Relaxed structures from a DFT study of C on Si's site near the interface of SiO2 on the polar faces of 4H-SiC

They can include metastable forms and reference structures, such as a clean host or a free molecule. Learned potentials proposed many of the starting structures, and made any amorphous part.

A periodic cell (C92H8O63Si119, charge +4), relaxed in r2SCAN:
282
Lattice="11.0972 0 0 -0.4268 11.089 0 -0.8096 0.6209 25.9901" pbc="T T T"
C 4.047 4.634 0.487
C 4.928 1.634 0.637
C 3.168 7.632 0.599
C 10.848 0.12 0.738
C 7.96 1.046 0.707
C 1.88 2.391 0.743
C 0.946 5.283 0.679
C 6.163 6.863 0.682
C 8.277 9.038 0.676
C 2.315 10.572 0.734
C 10.001 3.046 0.759
C 7.019 3.889 0.761
C 9.203 6.05 0.755
C 0.189 8.3 0.779
C 5.3 9.822 0.761
Si 3.618 2.907 1.224
Si 2.755 5.879 1.16
Si 6.572 2.181 1.343
Si 5.722 5.14 1.284
Si 7.837 7.359 1.345
Si 4.87 8.099 1.317
Si 1.901 8.841 1.327
Si 7.018 10.334 1.257
Si 1.451 0.67 1.364
Si 0.581 3.571 1.38
Si 8.723 4.31 1.376
Si -0.227 6.632 1.441
Si 9.973 9.522 1.363
Si 4.022 11.053 1.35
Si 9.626 1.369 1.487
C 2.74 5.851 3.113
C 1.465 0.679 3.249
C 6.593 2.155 3.227
C 3.615 2.905 3.155
C 8.73 4.366 3.247
C 5.722 5.118 3.185
C 7.88 7.325 3.219
C 4.875 8.079 3.203
C 1.903 8.816 3.219
C 9.999 9.532 3.246
C 7.033 10.319 3.179
C 4.032 11.042 3.232
C 9.598 1.397 3.322
C 0.611 3.618 3.253
C -0.225 6.58 3.275
Si 5.3 3.397 3.84
Si 2.334 4.136 3.817
Si 4.442 6.354 3.82
Si 6.581 8.587 3.833
Si 6.161 0.439 3.862
Si 3.178 1.189 3.854
Si 0.205 1.905 3.92
Si 8.291 2.643 3.888
Si 10.436 4.853 3.888
Si 7.429 5.604 3.851
Si 1.498 7.093 3.852
Si 9.574 7.827 3.891
Si 3.601 9.321 3.864
Si 0.616 10.043 3.878
Si 8.72 10.765 3.897
C 5.309 3.392 5.741
C 2.338 4.138 5.733
C 7.438 5.61 5.743
C 4.448 6.356 5.724
C 1.489 7.088 5.746
C 6.586 8.578 5.731
C 6.167 0.428 5.755
C 3.18 1.184 5.759
C 0.197 1.91 5.797
C 8.293 2.646 5.77
C 10.438 4.864 5.768
C 9.581 7.822 5.77
C 3.604 9.316 5.758
C 0.618 10.043 5.775
C 8.721 10.768 5.78
Si 1.481 0.68 6.412
Si 9.577 1.41 6.395
Si 6.583 2.148 6.384
Si 3.61 2.902 6.391
Si 0.635 3.641 6.387
Si 8.724 4.375 6.376
Si 5.726 5.122 6.362
Si 2.759 5.855 6.386
Si -0.218 6.592 6.378
Si 7.862 7.341 6.367
Si 4.881 8.079 6.375
Si 1.905 8.812 6.397
Si 10.01 9.546 6.408
Si 7.014 10.29 6.403
Si 4.035 11.037 6.397
C 5.722 5.131 8.247
C 7.858 7.355 8.245
C 1.477 0.688 8.305
C 9.572 1.41 8.274
C 6.577 2.143 8.271
C 3.61 2.903 8.293
C 0.639 3.647 8.273
C 8.726 4.378 8.258
C 2.755 5.861 8.285
C -0.215 6.603 8.256
C 4.883 8.085 8.272
C 1.904 8.818 8.291
C 10.007 9.556 8.295
C 7.01 10.299 8.297
C 4.032 11.039 8.298
Si 6.987 3.874 8.848
Si 9.161 6.136 8.838
Si 7.872 0.932 8.938
Si 1.909 2.416 8.943
Si 10.034 3.126 8.871
Si 4.031 4.624 8.929
Si 1.053 5.365 8.928
Si 6.162 6.85 8.898
Si 3.188 7.583 8.931
Si 0.199 8.32 8.921
Si 8.294 9.067 8.925
Si 5.308 9.802 8.941
Si 2.335 10.54 8.939
Si -0.662 11.284 8.93
Si 4.881 1.665 8.958
C 10.049 3.113 10.746
C 6.977 3.871 10.702
C 9.157 6.147 10.689
C 1.904 2.433 10.848
C 4.032 4.632 10.836
C 1.047 5.366 10.838
C 6.161 6.854 10.792
C 3.189 7.59 10.836
C 0.19 8.321 10.813
C 8.287 9.076 10.826
C 2.331 10.548 10.834
C -0.67 11.299 10.823
C 7.874 0.945 10.853
C 4.878 1.671 10.892
C 5.306 9.809 10.851
Si 8.708 4.398 11.12
Si 1.466 0.704 11.447
Si 5.758 5.126 11.407
Si -0.267 6.591 11.432
Si 7.867 7.334 11.414
Si 10.004 9.571 11.437
Si 9.578 1.446 11.501
Si 6.599 2.192 11.483
Si 3.595 2.929 11.531
Si 0.598 3.65 11.496
Si 2.755 5.871 11.486
Si 4.892 8.087 11.49
Si 1.892 8.825 11.457
Si 7.006 10.313 11.492
Si 4.022 11.025 11.532
C 8.766 4.339 12.846
C 1.481 0.698 13.297
C 5.825 5.103 13.28
C -0.287 6.557 13.327
C 7.905 7.284 13.303
C 1.885 8.816 13.327
C 10.017 9.579 13.302
C 6.625 2.209 13.42
C 0.571 3.642 13.436
C 2.784 5.877 13.386
C 4.922 8.071 13.416
C 7.008 10.313 13.399
C 9.585 1.463 13.471
C 3.59 2.941 13.482
C 4.035 11.003 13.479
Si 7.631 5.47 13.832
Si 8.361 2.904 13.924
Si 10.201 4.824 13.893
Si 1.416 7.096 13.947
Si 9.587 7.844 13.905
Si 0.618 10.068 13.935
Si 6.171 0.491 14.038
Si 3.156 1.178 14.018
Si 0.224 1.894 14.047
Si 5.344 3.455 13.996
Si 4.55 6.325 13.956
Si 6.647 8.547 14.012
Si 8.729 10.791 14.005
Si 2.249 4.213 14.083
Si 3.558 9.221 14.102
C 8.708 4.447 15.166
H 1.244 7.161 15.39
O 9.501 7.971 15.519
O 2.942 1.073 15.641
O 5.53 3.671 15.617
O 4.806 6.191 15.57
O 6.964 8.548 15.627
O 0.681 10.233 15.569
O 8.711 10.521 15.622
O 5.997 0.674 15.721
O 0.416 1.67 15.696
O 2.007 4.451 15.688
O 3.358 8.884 15.693
Si 8.442 9.018 16.221
Si 1.525 0.562 16.281
H 8.681 4.505 16.251
Si 5.202 4.963 16.565
C 6.123 1.301 16.841
H 10.263 1.634 17.008
Si 2.398 5.095 17.14
O 2.375 6.705 17.106
O 7.266 1.776 17.159
Si 3.092 8.171 17.164
O 3.904 4.585 17.437
O 5.053 1.538 17.501
O 6.315 5.293 17.672
O 9.787 1.32 17.79
O 4.529 7.962 17.846
O 8.754 8.881 17.765
O 6.161 10.119 17.811
O 1.223 11.504 17.87
O 2.106 9.088 18.051
Si 8.481 2.054 18.321
O 1.53 4.461 18.343
O 8.674 3.659 18.38
O 9.024 6.354 18.603
Si 5.637 8.864 18.636
Si 8.414 7.83 18.946
Si 1.487 10.282 18.949
Si 4.71 2.167 19.059
O 6.804 7.804 19.092
O 3.156 2.543 19.203
O 5.668 3.395 19.329
Si 5.992 4.994 19.279
Si 8.789 4.952 19.382
Si 1.984 3.577 19.64
O 0.066 9.963 19.631
O 8.044 1.383 19.706
H 4.909 5.79 19.837
O 5.124 0.955 19.99
O 4.894 9.363 19.997
O 7.361 5.122 20.131
O 2.545 10.616 20.146
O 0.68 2.781 20.188
O 9.12 8.391 20.278
O 9.952 4.675 20.452
Si 4.121 10.644 20.561
Si 10.08 9.589 20.768
O 2.486 4.548 20.869
Si 8.633 1.072 21.188
Si -0.427 3.43 21.2
O 9.151 10.848 21.201
O 9.569 2.335 21.615
O 1.068 6.622 21.72
Si 1.656 5.161 22.129
O -0.206 8.998 22.053
O 4.511 10.711 22.135
O 7.347 0.925 22.182
O 0.419 4.117 22.432
Si 0.23 7.6 22.698
Si 5.614 11.505 23.012
O 9.984 6.768 23.155
O 2.502 5.431 23.497
O 5.223 1.526 23.836
O 1.172 7.881 24.005
O 8.799 4.464 24.09
O 4.182 3.698 24.238
O 6.143 10.606 24.247
O 9.736 2.033 24.285
O 5.066 5.997 24.296
O 3.958 8.215 24.255
O 6.719 8.207 24.29
O 2.381 10.124 24.314
O 8.712 10.371 24.317
O -0.003 11.254 24.31
O 2.616 1.609 24.359
Si 9.579 5.867 24.403
Si 3.677 5.161 24.569
Si 4.087 2.195 24.726
Si 2.446 8.565 24.716
Si 5.325 7.515 24.788
Si 7.316 9.667 24.793
Si 9.628 11.63 24.847
Si 1.498 11.334 24.867
Si 8.778 3.115 25.015
O 7.424 2.131 25.322
O -0.123 5.725 25.288
O 8.588 6.776 25.353
H 0.987 3.027 25.637
H 6.237 4.49 25.655
H -0.642 8.867 25.673
H 4.463 10.455 25.657

A periodic cell (C92H8O63Si119, charge +2), relaxed in r2SCAN:
282
Lattice="11.0972 0 0 -0.4268 11.089 0 -0.8096 0.6209 25.9901" pbc="T T T"
C 4.053 4.634 0.492
C 4.93 1.634 0.643
C 3.165 7.629 0.608
C 10.846 0.12 0.747
C 7.957 1.046 0.724
C 0.961 5.297 0.707
C 6.155 6.865 0.689
C 8.271 9.036 0.684
C 2.314 10.568 0.744
C 1.881 2.388 0.751
C 10.006 3.052 0.773
C 7.025 3.892 0.769
C 9.187 6.067 0.786
C 0.182 8.296 0.789
C 5.299 9.821 0.77
Si 3.621 2.903 1.225
Si 2.751 5.864 1.158
Si 6.583 2.18 1.344
Si 5.727 5.136 1.284
Si 7.844 7.338 1.339
Si 4.87 8.092 1.319
Si 1.895 8.83 1.329
Si 7.024 10.329 1.261
Si 1.453 0.667 1.368
Si 0.593 3.579 1.379
Si 8.729 4.32 1.379
Si -0.228 6.604 1.43
Si 9.975 9.512 1.363
Si 4.026 11.049 1.354
Si 9.627 1.37 1.489
C 2.745 5.85 3.118
C 6.592 2.156 3.232
C 3.616 2.904 3.159
C 5.723 5.117 3.189
C 7.875 7.325 3.223
C 4.874 8.079 3.208
C 1.902 8.813 3.224
C 9.998 9.53 3.25
C 7.032 10.319 3.185
C 4.031 11.041 3.237
C 1.465 0.676 3.254
C 9.599 1.395 3.327
C 0.614 3.615 3.258
C 8.732 4.364 3.254
C -0.224 6.579 3.28
Si 5.303 3.396 3.841
Si 2.336 4.135 3.818
Si 4.443 6.351 3.82
Si 1.495 7.085 3.849
Si 6.584 8.582 3.832
Si 6.164 0.437 3.861
Si 3.179 1.187 3.855
Si 0.206 1.903 3.921
Si 8.293 2.642 3.889
Si 10.439 4.853 3.889
Si 7.432 5.604 3.851
Si 9.576 7.818 3.886
Si 3.601 9.317 3.863
Si 0.615 10.037 3.878
Si 8.72 10.761 3.897
C 5.311 3.39 5.744
C 2.341 4.135 5.735
C 7.44 5.607 5.745
C 4.451 6.354 5.727
C 1.491 7.085 5.747
C 6.587 8.576 5.734
C 6.167 0.426 5.757
C 3.182 1.182 5.761
C 0.199 1.907 5.798
C 8.295 2.642 5.772
C 10.441 4.861 5.77
C 9.583 7.819 5.77
C 3.605 9.314 5.761
C 0.619 10.04 5.776
C 8.722 10.765 5.781
Si 1.481 0.677 6.412
Si 9.578 1.406 6.395
Si 6.585 2.147 6.386
Si 3.611 2.901 6.393
Si 0.638 3.639 6.388
Si 8.726 4.372 6.378
Si 5.728 5.12 6.365
Si 2.761 5.853 6.387
Si -0.217 6.589 6.378
Si 7.864 7.339 6.369
Si 4.883 8.077 6.377
Si 1.906 8.809 6.398
Si 10.01 9.543 6.408
Si 7.014 10.288 6.404
Si 4.035 11.035 6.399
C 5.723 5.128 8.25
C 7.859 7.352 8.246
C 1.478 0.685 8.305
C 9.574 1.407 8.271
C 6.578 2.142 8.271
C 3.611 2.901 8.294
C 0.641 3.645 8.269
C 8.728 4.375 8.257
C 2.756 5.859 8.286
C -0.214 6.6 8.256
C 4.883 8.083 8.274
C 1.904 8.816 8.291
C 10.007 9.553 8.295
C 7.011 10.297 8.298
C 4.033 11.037 8.298
Si 9.162 6.132 8.841
Si 7.873 0.932 8.936
Si 1.909 2.416 8.942
Si 10.038 3.122 8.869
Si 6.991 3.872 8.852
Si 4.032 4.623 8.931
Si 1.052 5.362 8.927
Si 6.163 6.848 8.901
Si 3.187 7.581 8.932
Si 0.198 8.318 8.921
Si 8.294 9.065 8.926
Si 5.308 9.801 8.942
Si 2.334 10.539 8.939
Si -0.663 11.282 8.929
Si 4.882 1.665 8.958
C 10.048 3.112 10.733
C 6.98 3.868 10.704
C 9.159 6.143 10.689
C 1.905 2.43 10.847
C 4.034 4.63 10.836
C 1.047 5.364 10.836
C 6.162 6.852 10.794
C 3.189 7.588 10.836
C 0.191 8.319 10.812
C 8.288 9.073 10.826
C 2.331 10.546 10.833
C -0.669 11.296 10.82
C 7.875 0.943 10.851
C 4.879 1.669 10.892
C 5.307 9.807 10.851
Si 8.723 4.383 11.123
Si 1.469 0.699 11.441
Si 5.764 5.119 11.408
Si -0.265 6.587 11.427
Si 7.873 7.325 11.413
Si 10.007 9.568 11.432
Si 9.582 1.446 11.489
Si 6.602 2.188 11.479
Si 3.597 2.924 11.525
Si 0.599 3.645 11.485
Si 2.757 5.866 11.48
Si 4.895 8.082 11.487
Si 1.894 8.822 11.452
Si 7.009 10.309 11.487
Si 4.024 11.022 11.527
C 8.745 4.358 12.847
C 1.477 0.699 13.295
C 5.816 5.107 13.282
C -0.291 6.56 13.325
C 7.898 7.292 13.301
C 1.881 8.818 13.324
C 10.014 9.582 13.298
C 6.622 2.211 13.42
C 0.564 3.645 13.433
C 2.779 5.878 13.382
C 4.917 8.073 13.416
C 7.006 10.315 13.396
C 9.581 1.469 13.466
C 3.585 2.942 13.48
C 4.032 11.006 13.477
Si 7.635 5.467 13.825
Si 8.362 2.91 13.915
Si 10.195 4.823 13.883
Si 4.548 6.324 13.946
Si 1.415 7.095 13.934
Si 9.585 7.843 13.893
Si 0.617 10.066 13.923
Si 6.171 0.488 14.027
Si 3.154 1.176 14.008
Si 0.222 1.894 14.031
Si 5.342 3.454 13.985
Si 6.649 8.542 14.001
Si 8.729 10.793 13.992
Si 2.247 4.212 14.069
Si 3.558 9.22 14.089
C 8.715 4.442 15.172
H 1.249 7.161 15.379
O 9.501 7.976 15.511
O 2.938 1.075 15.635
O 5.521 3.667 15.614
O 4.795 6.192 15.568
O 6.96 8.552 15.621
O 0.678 10.231 15.562
O 8.709 10.525 15.614
O 6 0.667 15.722
O 0.408 1.669 15.689
O 2.014 4.454 15.683
O 3.354 8.896 15.688
Si 8.436 9.02 16.206
Si 1.52 0.561 16.267
H 8.695 4.492 16.256
Si 5.2 4.963 16.552
C 6.122 1.282 16.844
H 10.247 1.618 16.986
Si 2.404 5.104 17.128
O 2.385 6.714 17.108
O 7.257 1.78 17.166
Si 3.101 8.183 17.155
O 3.906 4.59 17.438
O 5.046 1.531 17.499
O 6.313 5.294 17.663
O 9.786 1.326 17.787
O 4.536 7.99 17.84
O 8.756 8.881 17.752
O 6.169 10.169 17.842
O 1.217 11.503 17.86
O 2.106 9.089 18.051
Si 8.474 2.05 18.317
O 1.533 4.473 18.335
O 8.667 3.656 18.39
O 9.011 6.356 18.607
Si 5.639 8.907 18.63
Si 8.405 7.84 18.936
Si 1.488 10.287 18.942
Si 4.705 2.163 19.05
O 6.798 7.826 19.088
O 3.151 2.547 19.197
O 5.659 3.397 19.324
Si 5.981 4.996 19.266
Si 8.776 4.954 19.385
Si 1.983 3.587 19.631
O 0.07 9.967 19.634
O 8.051 1.383 19.709
H 4.899 5.794 19.823
O 5.118 0.962 19.995
O 4.875 9.355 20.006
O 7.345 5.125 20.127
O 2.542 10.63 20.142
O 0.674 2.795 20.173
O 9.121 8.394 20.266
O 9.937 4.678 20.46
Si 4.121 10.646 20.564
Si 10.083 9.584 20.77
O 2.486 4.553 20.864
Si 8.636 1.07 21.191
Si -0.429 3.435 21.198
O 9.154 10.845 21.201
O 9.577 2.331 21.612
O 1.063 6.619 21.725
Si 1.66 5.162 22.134
O -0.209 8.986 22.052
O 4.513 10.72 22.137
O 7.347 0.926 22.18
O 0.428 4.111 22.425
Si 0.224 7.591 22.714
Si 5.616 11.511 23.021
O 9.986 6.761 23.172
O 2.513 5.431 23.492
O 5.222 1.539 23.831
O 1.173 7.878 24.009
O 8.81 4.466 24.098
O 4.173 3.697 24.24
O 9.744 2.039 24.292
O 5.064 5.999 24.297
O 3.95 8.21 24.259
O 6.699 8.223 24.285
O 2.371 10.119 24.318
O 8.707 10.38 24.322
O 6.147 10.619 24.254
O -0.005 11.257 24.318
O 2.622 1.6 24.364
Si 9.588 5.872 24.444
Si 3.677 5.162 24.583
Si 4.088 2.196 24.739
Si 2.442 8.562 24.734
Si 5.32 7.517 24.802
Si 7.313 9.67 24.808
Si 1.495 11.331 24.882
Si 9.625 11.636 24.862
Si 8.784 3.123 25.03
O 7.434 2.136 25.326
O -0.102 5.678 25.285
O 8.575 6.779 25.35
H 0.989 3.023 25.646
H 6.244 4.496 25.664
H -0.647 8.867 25.683
H 4.462 10.454 25.666

A periodic cell (C92H8O63Si119, charge +1, net moment 1 μB), relaxed in r2SCAN:
282
Lattice="11.0972 0 0 -0.4268 11.089 0 -0.8096 0.6209 25.9901" pbc="T T T"
C 4.048 4.638 0.494
C 4.925 1.639 0.648
C 3.163 7.633 0.622
C 7.952 1.046 0.737
C 0.962 5.307 0.724
C 6.148 6.866 0.694
C 8.267 9.033 0.694
C 10.841 0.123 0.752
C 1.878 2.389 0.759
C 10.005 3.056 0.778
C 7.025 3.896 0.774
C 9.176 6.073 0.814
C 0.176 8.297 0.801
C 5.297 9.822 0.781
C 2.309 10.568 0.754
Si 3.619 2.904 1.228
Si 2.746 5.859 1.162
Si 6.588 2.181 1.345
Si 5.727 5.134 1.283
Si 7.844 7.327 1.345
Si 4.87 8.09 1.327
Si 1.889 8.826 1.337
Si 7.027 10.327 1.267
Si 1.45 0.669 1.372
Si 0.597 3.585 1.379
Si 8.731 4.323 1.385
Si -0.232 6.592 1.431
Si 9.975 9.509 1.367
Si 4.027 11.049 1.357
Si 9.626 1.372 1.49
C 2.747 5.85 3.127
C 6.592 2.16 3.238
C 3.616 2.907 3.164
C 5.725 5.118 3.193
C 7.872 7.326 3.234
C 4.876 8.079 3.218
C 1.902 8.813 3.231
C 7.031 10.319 3.195
C 4.032 11.044 3.242
C 1.464 0.677 3.258
C 9.599 1.397 3.331
C 0.614 3.617 3.264
C 8.732 4.364 3.264
C -0.224 6.579 3.289
C 9.996 9.531 3.256
Si 5.307 3.395 3.84
Si 2.336 4.133 3.82
Si 4.447 6.348 3.82
Si 1.494 7.08 3.848
Si 6.59 8.579 3.834
Si 6.168 0.439 3.859
Si 3.182 1.187 3.852
Si 0.207 1.904 3.92
Si 8.296 2.641 3.891
Si 10.442 4.852 3.892
Si 7.435 5.602 3.851
Si 9.579 7.813 3.883
Si 3.604 9.315 3.861
Si 0.617 10.035 3.874
Si 8.725 10.761 3.897
C 5.315 3.391 5.75
C 2.341 4.133 5.743
C 4.458 6.351 5.735
C 6.594 8.575 5.743
C 6.172 0.431 5.761
C 3.186 1.182 5.761
C 0.202 1.907 5.802
C 8.298 2.643 5.781
C 10.443 4.858 5.78
C 7.444 5.605 5.754
C 1.493 7.083 5.752
C 9.587 7.818 5.773
C 3.609 9.315 5.763
C 0.625 10.04 5.774
C 8.727 10.769 5.787
Si 1.486 0.678 6.402
Si 9.582 1.411 6.397
Si 6.588 2.152 6.386
Si 3.616 2.901 6.385
Si 0.637 3.636 6.392
Si 8.729 4.371 6.381
Si 5.734 5.118 6.366
Si 2.764 5.854 6.379
Si -0.216 6.588 6.375
Si 7.871 7.336 6.365
Si 4.887 8.079 6.367
Si 1.909 8.809 6.388
Si 10.016 9.543 6.395
Si 7.017 10.291 6.394
Si 4.04 11.039 6.391
C 1.49 0.681 8.297
C 9.585 1.414 8.285
C 6.589 2.147 8.285
C 3.623 2.895 8.293
C 0.643 3.638 8.286
C 8.734 4.371 8.272
C 5.737 5.118 8.266
C 2.764 5.855 8.283
C -0.211 6.592 8.263
C 7.875 7.343 8.256
C 4.891 8.081 8.27
C 1.913 8.811 8.287
C 10.022 9.55 8.285
C 7.019 10.298 8.294
C 4.043 11.038 8.298
Si 7.879 0.935 8.928
Si 1.923 2.41 8.928
Si 10.032 3.133 8.89
Si 7.011 3.871 8.874
Si 4.033 4.619 8.911
Si 1.061 5.361 8.916
Si 9.171 6.114 8.851
Si 6.166 6.849 8.879
Si 3.193 7.58 8.916
Si 0.205 8.312 8.907
Si 8.308 9.07 8.891
Si 5.314 9.801 8.926
Si 2.343 10.536 8.923
Si -0.651 11.28 8.909
Si 4.894 1.667 8.957
C 9.169 6.117 10.726
C 7.887 0.941 10.845
C 1.933 2.418 10.835
C 10.038 3.131 10.788
C 7.006 3.867 10.76
C 4.029 4.622 10.826
C 1.065 5.357 10.828
C 6.169 6.852 10.781
C 3.2 7.583 10.828
C 0.205 8.302 10.808
C 8.313 9.083 10.791
C 5.318 9.803 10.841
C 2.347 10.537 10.82
C -0.647 11.288 10.801
C 4.902 1.668 10.911
Si 8.732 4.379 11.248
Si 7.892 7.35 11.324
Si 1.493 0.688 11.418
Si 5.741 5.113 11.351
Si -0.234 6.566 11.423
Si 1.909 8.815 11.433
Si 10.037 9.56 11.402
Si 7.026 10.303 11.446
Si 9.604 1.42 11.461
Si 6.626 2.168 11.513
Si 3.621 2.917 11.528
Si 0.64 3.63 11.455
Si 2.769 5.867 11.466
Si 4.901 8.082 11.466
Si 4.035 11.014 11.514
C 8.705 4.398 13.075
C 7.904 7.35 13.239
C 1.505 0.69 13.269
C 5.758 5.12 13.256
C -0.258 6.52 13.339
C 1.891 8.812 13.31
C 10.041 9.556 13.276
C 7.034 10.301 13.339
C 9.622 1.423 13.396
C 0.626 3.613 13.359
C 2.789 5.885 13.379
C 4.921 8.078 13.41
C 6.667 2.177 13.502
C 3.634 2.954 13.511
Si 7.476 5.62 13.484
C 4.034 11.001 13.469
Si 9.631 7.815 13.848
Si 10.331 4.749 13.937
Si 1.438 7.097 13.93
Si 6.651 8.567 13.948
Si 0.644 10.069 13.906
Si 8.758 10.771 13.929
Si 6.187 0.417 14.025
Si 3.168 1.185 14.002
Si 0.247 1.878 13.994
Si 8.458 2.787 14.015
Si 5.403 3.444 14.048
Si 2.268 4.211 14.047
Si 4.527 6.346 13.967
Si 3.557 9.226 14.06
C 9.426 3.819 15.336
H 1.274 7.186 15.375
O 9.535 7.917 15.473
O 0.699 10.25 15.547
O 2.906 1.144 15.616
O 0.382 1.676 15.641
O 5.698 3.775 15.649
O 1.917 4.531 15.635
O 4.819 6.21 15.588
O 7.015 8.519 15.562
O 8.749 10.508 15.569
O 3.363 8.894 15.667
O 5.806 11.436 15.687
Si 8.496 8.99 16.125
Si 1.492 0.611 16.24
H 9.48 3.773 16.416
Si 5.191 4.989 16.622
C 5.332 10.932 16.817
H 8.441 0.815 16.953
O 8.184 1.735 17.063
Si 2.368 5.135 17.082
O 2.459 6.75 17.122
Si 3.056 8.264 17.153
O 3.834 4.514 17.331
O 4.232 11.116 17.267
O 6.251 10.19 17.453
O 8.809 8.962 17.682
O 1.578 0.473 17.84
O 6.093 5.441 17.884
O 4.489 8.208 17.905
O 2.016 9.125 18.035
O 5.941 2.448 18.308
O 1.476 4.569 18.298
Si 7.576 2.317 18.438
O 8.276 3.778 18.589
O 8.913 6.438 18.573
Si 5.636 9.097 18.581
Si 8.447 7.959 18.898
Si 1.51 10.384 18.926
O 6.834 8.12 19.021
O 3.148 2.696 19.167
Si 4.761 2.66 19.438
Si 8.592 5.105 19.464
Si 5.793 5.462 19.536
Si 1.932 3.684 19.597
O 7.967 1.36 19.691
O 0.131 10.082 19.71
O 5.131 9.938 19.828
H 4.907 6.551 19.919
O 0.596 2.904 20.108
O 5.127 4.09 20.08
O 2.627 10.733 20.063
O 9.177 8.488 20.216
O 7.246 5.526 20.268
O 4.962 1.419 20.436
O 9.823 4.781 20.444
Si 4.145 10.952 20.602
O 2.399 4.653 20.835
Si -0.988 9.674 20.801
Si -0.509 3.53 21.146
Si 8.588 1.123 21.172
O 9.145 10.919 21.179
O 9.501 2.414 21.549
O 1.025 6.692 21.746
Si 1.603 5.221 22.135
O -0.25 9.042 22.097
O 7.342 0.946 22.206
O 4.538 10.687 22.154
O 0.353 4.179 22.381
Si 0.185 7.639 22.759
Si 5.614 11.521 23.054
O 9.956 6.796 23.2
O 2.478 5.442 23.487
O 5.2 1.547 23.834
O 1.146 7.911 24.041
O 8.812 4.47 24.099
O 4.135 3.703 24.23
O 9.739 2.041 24.283
O 5.037 6.006 24.289
O 3.932 8.213 24.265
O 6.673 8.238 24.278
O 2.369 10.13 24.326
O 8.699 10.381 24.325
O 6.147 10.637 24.283
O -0.013 11.257 24.326
O 2.607 1.603 24.371
Si 9.578 5.882 24.471
Si 3.649 5.17 24.585
Si 4.07 2.207 24.751
Si 5.306 7.52 24.812
Si 2.434 8.576 24.76
Si 7.308 9.669 24.826
Si 1.486 11.335 24.899
Si 9.616 11.64 24.871
Si 8.784 3.127 25.036
O 7.436 2.14 25.328
O -0.104 5.665 25.284
O 8.547 6.777 25.357
H 0.987 3.023 25.653
H 6.245 4.502 25.669
H -0.652 8.869 25.695
H 4.459 10.455 25.678
